compound  space group  system  theory  remark  result
diamond-cubic Ge  Fd-3m  nearest-neighbor Si_{Ge}–Hᵢ pair, charge-state-specific ground-state geometry  DFT-HSE06  -  change in formation energy at a hydrostatic volume change of -1.5% (charge -1, Fermi level at the valence band top) 0 meV; change in formation energy at a hydrostatic volume change of +1.5% (charge -1, Fermi level at the valence band top) -3 meV; change in formation energy at -2% biaxial strain in the (001) plane in the most favourable orientation (charge -1, Fermi level at the valence band top) -109 meV; change in formation energy at +2% biaxial strain in the (001) plane in the most favourable orientation (charge -1, Fermi level at the valence band top) -190 meV; change in formation energy at -1% strain under uniaxial stress along [110] in the most favourable orientation (charge -1, Fermi level at the valence band top) -74 meV; change in formation energy at +1% strain under uniaxial stress along [110] in the most favourable orientation (charge -1, Fermi level at the valence band top) -50 meV
Ni2Si  Pnma  La migration by the vacancy mechanism, on Ni's site, paired with a vacancy of Ni, axes b < a < c  RPBE on r2SCAN geometries  not checked against measurements; the whole cell distorts, so it may depend on the cell's size; activation energies built on it missed their lab check  migration barrier (along [010]) 1.94 eV; upper bound on the migration barrier (in all three dimensions) 2.11 eV; top of the highest hop in which the guest moves (above the lowest guest-vacancy pair) 1.90 eV
Al₂O₃/cation-terminated In₀.₅Ga₀.₅As(001)  -  added Si atom (bonded to 1 O at 1.70 Å and 1 As at 2.50 Å with an angle of 103°; 0.2 Å into the In0.5Ga0.5As from the interface) at a Ga dangling bond (backed by two As and one O) with Si in place of the Ga (charge 0; 0.2 Å into the In0.5Ga0.5As from the interface) in a stack  r2SCAN ΔSCF on HSE06 geometries  atoms' shifts narrowly missed their lab check; one small model of the interface; the alloy is an ordered stand-in  core-level Si 2p binding energy (from the valence band maximum of In0.5Ga0.5As, calibrated to one measured line) 100.29 eV
adsorbate-free θ-phase TaN(0001) with Ta as the top layer  -  ordered monolayer of the thiol C18H38S (R-SH → RS* + ½ H2, R = octadecyl)  BEEF-vdW on rev-vdW-DF2 geometries  not checked against measurements; the uncoated surface has a lower, rebuilt form; a small difference, which magnifies errors  reaction energy per added molecule (on going from 3.84 to 4.48 per nm², negative if favourable) -3.4 eV; reaction energy per added molecule (on going from 4.48 to 5.38 per nm², negative if favourable) -1.8 eV
amorphous multicomponent oxide with In, Ga and Zn cations in a mole ratio of 2:1:3  -  O atom (of a hydroxyl; neighbours Ga at 1.83 Å (which has 4 O), Zn at 2.11 Å (5 O), In at 2.47 Å (4 O); H at 1.015 Å; 1.02 Å from the defect) at interstitial H (charge -1; as a hydroxyl; nearest metals Ga at 2.3 Å, Zn at 2.6 Å, Ga at 2.6 Å, In at 2.8 Å and In at 2.8 Å)  LAK ΔSCF on r2SCAN geometries  a learned potential made the glass; metals trap two of the electrons, and in HSE06 such forms are almost never as stable as charge +1; includes a lasting rearrangement of the glass; without the cell's charged background, about 0.2 eV higher per unit of positive charge  core-level O 1s binding-energy shift (relative to its element's mean in the defect-free film) 0.90 eV
amorphous multicomponent oxide with In, Ga and Zn cations in a mole ratio of 1:4:1  -  O atom (bonded to 2 In and 1 Ga; 2.70 Å from the defect) at an O vacancy holding two H (charge 0; as two H on metals; the missing O was bonded to 3 Ga; nearest metals Ga at 2.1 Å, Ga at 2.3 Å, Ga at 2.9 Å, Zn at 3.0 Å and Ga at 3.2 Å)  DFT-r2SCAN  such values missed their lab check; a learned potential made the glass; includes a lasting rearrangement of the glass  quadrupole coupling C_Q of ¹⁷O 5.34 MHz; field-gradient asymmetry η 0.31
non-crystalline In-Zn oxide of metal composition In:Zn = 2:1  -  O atom (bonded to 3 In at 2.08 to 2.18 Å), pristine, quenched model 4  r2SCAN with semicore states  such values missed their lab check; a learned potential made the glass  quadrupole coupling C_Q of ¹⁷O 4.48 MHz
HfSSe/SnS₂ van der Waals bilayer in AbC BcA stacking, upper HfSSe layer with Se facing SnS₂, S facing vacuum and Hf in between  -  bottom-up stacking notation, uppercase anions, strained into a commensurate 1×1 cell  rev-vdW-DF2  not checked against measurements  electrostatic potential step (vacuum above minus below) 126.5 mV; interlayer shear mode of rigid layers 14.1 cm-1; interlayer breathing mode of rigid layers 31.4 cm-1
bare Si(001) slab with the (2×1) reconstruction  -  band of the Si-H stretch of SiH bonded to Ge and two Si (one mode per cell) at the reacting site after the step Ge2H6(g) → Ge2H5* + H* (at the two atoms of one dimer (bare Si and bare Ge)), supercell cross-section 2.4 nm²  r2SCAN+rVV10  not checked against measurements; the product may have lower forms  infrared intensity (per cell, field normal to the surface) 15 km/mol
reaction Al(EtCp)(CH3)2* → Al(CH3)2* + (EtCp)* on Al-terminated Ni2Al3(10-11)  -  -  harmonic transition-state theory on optB88-vdW//rev-vdW-DF2  the same calculation in rev-vdW-DF2 missed its lab check on barriers  log10 of the backward rate constant in s⁻¹ (300 °C, per site at unit coverages) 6.4; log10 of the reaction probability per collision from the gas (300 °C) 0.0
amorphous multicomponent oxide with In, Ga and Zn cations in a mole ratio of 10:1:1  -  O atom (bonded to 3 In at 2.14 to 2.26 Å), pristine, quenched model 5  LAK on r2SCAN geometries  such values missed their lab check; a learned potential made the glass  quadrupole coupling C_Q of ¹⁷O 3.36 MHz
reaction Si3H8* → SiH3SiH2SiH2* + H* on Si-terminated IrSi(011) (axes b < a < c) precovered with 4.4 PF3 per nm²  -  cell cross-section 1.57 nm^2  r2SCAN+rVV10//rev-vdW-DF2  not checked against measurements  reaction energy (each species adsorbed separately) -1.19 eV
interstitial hydrogen impurity just beneath the (100) face of tungsten  -  H areal density 1.2 nm⁻², energetically preferred site between 2.15 and 4.3 Å deep  BEEF-vdW on rescaled rev-vdW-DF2 geometries  the same calculation in rev-vdW-DF2 missed its lab check on pure metals  energy relative to H on the surface 1.80 eV
amorphous multicomponent oxide with In, Ga and Zn cations in a mole ratio of 5:1:3  -  O atom (bonded to 2 In and 2 Zn at 1.92 to 2.18 Å), pristine, quenched model 5  LAK on r2SCAN geometries  such values missed their lab check; a learned potential made the glass  quadrupole coupling C_Q of ¹⁷O -1.11 MHz
the product complex of the gas-phase ligand exchange InF3 + SiH2I2 → InF2I + SiH2FI  -  singlet  PW6B95-D3(BJ)//ωB97X-D3(BJ)  not checked against measurements  enthalpy at 298 K relative to the separated reactants -198.8 kJ/mol
substrate-free TiO₂ film (tetragonal rutile, P42/mnm) with (110) orientation and 6 layers of cations  -  2 × 1 lateral supercell, no passivation, Sm_Ti ×2 and V_O ×1 per 38 Å² cell, dopants in the outermost cation plane  PBEsol on r2SCAN+rVV10 geometries  the same calculation in r2SCAN+rVV10 missed its lab check; includes a lasting rearrangement of the host  segregation energy from the film's middle (negative if favorable) -0.295 eV per Sm
fcc Ir Σ7 (321)[-111] symmetrical tilt boundary containing Ta  -  area per solute atom of 0.83 nm²  DFT-r2SCAN  not checked against measurements  free-surface segregation energy from a substitutional site in bulk Ir (negative if bound) (solute left where the cleavage finds it) 0.10 eV
rock-salt PbSe  -  Asᵢ  DD-RSH-CAM  -  distance from the As atom to its nearest neighbour, Se (charge +3) 2.50 Å; distance from the As atom to its nearest neighbour, Se (charge +1) 2.54 Å; distance from the As atom to its nearest neighbour, Se (charge -1) 2.32 Å
Ge_2Si≡Ge• centre near the interface of SiO₂ on relaxed Si₀.₂₅Ge₀.₇₅(001)  -  0.5 Å into the Si0.25Ge0.75 from interface 2, total charge 0, reaction: Ge• + NH3 → Ge-NH2 + H  RPBE  one path at one site in one model; the bonds that change differ from those named; the released atom ends up bonded, not free; the reactants have a lower arrangement; not checked against measurements  forward barrier 0.95 eV; reaction energy (final less initial state) 0.68 eV
Mg₃CdTe₄  P-43m  Er_{Mg}, alloy with ordered site occupancies  r2SCAN+rVV10  -  distance from the Er atom to its nearest neighbour, Te (charge -1) 2.94 Å; displacement of the Er atom from the lattice site (charge -1) 0.36 Å
SiH₂I₂ on the Si-terminated (10-12) surface of NbSi₂ precovered with 16.3 F/nm²  -  cell cross-section 1.53 nm^2  rev-vdW-DF2  the surface itself rearranges; it may split as it lands; the layer has a lower arrangement that the search missed; may include a further rebuilding of the surface  net Bader charge on the adsorbate 0.08 e; work function change on adsorption -0.11 eV; highest harmonic wavenumber of the adsorbate 2207 cm-1
one adsorbed Sn atom on an Au(111) substrate  -  -  DFT-PBEsol  the same calculation in r2SCAN+rVV10 missed its lab check on barriers  hopping diffusion barrier in the easiest direction 0.123 eV; barrier for exchange with a surface atom 0.716 eV
bare Rh(111)  -  ordered monolayer of the phosphonic acid C11H25O4P (R-PO(OH)2 → RPO3H* + ½ H2, R = 11-hydroxyundecyl), 3.22 molecules per nm², 1 per cell  BEEF-vdW on rev-vdW-DF2 geometries  not checked against measurements  reaction energy per molecule (from the uncoated surface and the gas, negative if favourable) -1.85 eV; work function of the uncoated surface 5.37 eV
wurtzite GaN  P6₃mc  nearest-neighbor Al_{Ga}–P_{N} pair, total magnetization (μB): 1 for q = +1, 0 for q = 0  DFT-HSE06  the pair isn't bound at some charges; such barriers missed their lab check, and real ones can be far lower  classical capture barrier from the configuration-coordinate curves (electron capture at charge +1) 2.45 eV
RhSi  Pnma  Os diffusion via vacancies, Rh sublattice, paired with V_Rh, lattice parameters b < a < c  DFT-r2SCAN  -  Bader charge of Os (at the transition state) -1.14 e; magnetic moment of Os (at the transition state) 0 μB; relaxation volume (at the transition state) 0.9 Å³; shortest Os-Si distance (at the transition state) 2.20 Å; shortest Os-Rh distance (at the transition state) 2.83 Å
gas-phase silylation Ni(tmeda)Cl2 + SiH2Cl2 → Ni(SiHCl2)(tmeda)Cl + HCl  -  tmeda: tetramethylethylenediamine  PBE0-D3(BJ)//ωB97X-D3(BJ)  not checked against measurements; spin-contaminated  activation enthalpy at 298 K (from separated reactants, singlet path) 114.3 kJ/mol
θ-Al₂O₃  C2/m  nearest-neighbor N_{O}–V_{Al} pair, charge -2, spin 1, on the Al site with 4 O at a mean 1.77 Å and the O site with 3 Al at a mean 1.83 Å, about Cs symmetry, nucleus: Al with 6 O at 1.84 to 1.96 Å, part of the defect, 3.53 Å from the atom with the most spin  DFT-HSE06  -  quadrupole coupling eQVzz/h of ²⁷Al 4.90 MHz; field-gradient asymmetry η 0.72; net spin on the atom (in its Voronoi cell) 0.000 electrons
Mo  Im-3m  substitutional-interstitial Mg-N pair (Mg on the Mo site), separated by 3.51 Å, 2 host atoms adjacent to both, 6 Mo around N, 108-site supercell  DFT-r2SCAN  -  change in the relaxation volume on pairing 0.0 Å³; largest displacement of a host atom 0.37 Å; Bader charge of Mg 1.51 e; shortest Mg-Mo distance 2.77 Å; displacement of Mg off the lattice site 0.01 Å; Bader charge of N -1.52 e
the reaction RuO4* → RuO3* + O* on Ru(0001) precovered with 5.9 CH3 per nm²  -  1.02 nm² cell  r2SCAN+rVV10//rev-vdW-DF2  the same calculation in rev-vdW-DF2 missed its lab check on clean surfaces' barriers; an adsorbed state may be short-lived; it may split as it lands  activation barrier from the adsorbed reactant 0.11 eV
Cu-for-Al substitution at the Σ11 (113)[1-10] STGB of L1₂-ordered Al₃Sc  -  segregant areal density 0.9 nm^-2  RPBE  not checked against measurements; the solute's site lies off the boundary plane  segregation energy from the same sort of site in bulk Al3Sc (negative if bound) (most stable site) 0.14 eV
the reaction 1/2 [ScCl3]2(g) + 5/4 SiH3Cl(g) → ScSi(s) + 1/4 SiHCl3(g) + 7/2 HCl(g)  -  -  ωB97M-V with measured sublimation enthalpies and rev-vdW-DF2's formation energy of the solid  this method missed its lab check  reaction enthalpy at 298 K 3.55 eV
single Pt adatom at a close-packed step of Al(100)  -  -  r2SCAN+rVV10  this method missed its lab check on metal adatoms; one such structure, met by chance  adsorption energy from the free atom, once it has entered or rearranged the surface -7.598 eV